Simulation summary

r2SCAN predicts that the tetragonal SrCa₁₅(001) surface in P4/mmm, #123 (outermost layer 2 Ca, subsurface 2 Ca, 2 Ca, 2 Ca, 2 Ca, 2 Ca and SrCa) has a work function φ of 2.79 eV.